First-principles data

When the short-circuited Mo(110)/Pca2_1-ZrO$_2$(001)/Mo(110) heterostructure (8 cation planes thick, bcc Mo strained to fit the film, abrupt single-domain model, polarization counted from cubic fluorite, with 1/2 O removed and 1/2 F added for each outermost cation at its top interface) is calculated with TASK on r2SCAN+rVV10 geometries (remark: not checked against measurements), the Φ$_{Bn}$(P↑) − Φ$_{Bn}$(P↓), averaged over both interfaces is 0.17 eV.
When the Pt(111)/wz-AlN(0001)/Pt(111) heterostructure under short-circuit conditions (8 cation planes thick, fcc Pt strained to fit the film, abrupt single-domain model, with 1/3 H added for each outermost cation at its top interface) is calculated with TASK on r2SCAN+rVV10 geometries (remark: not checked against measurements; an electrode reconstructed), the Φ$_{Bn}$(P↑) − Φ$_{Bn}$(P↓), averaged over both interfaces is 0.03 eV.